Simulation summary

formula; space group; case; functional; density of states within about 0.4 eV of the Fermi energy [states/eV per atom]
Al3NiPtCoZr3; #143; neutral interstitial O (O_i), 27 atoms per supercell; DFT (PBEsol); 0.514
Sc4SeS3; #65; neutral S antisite on the Se site (SSe), 32 atoms per supercell; DFT (r2SCAN); 0.494
Co5RuWNb; #25; neutral W antisite on the Ru site (WRu), 32 atoms per supercell; DFT (PBEsol); 0.922
IrCaSr2; #62; Co on the Ir site (CoIr), substituted fraction x = 1/8; AM05; 0.639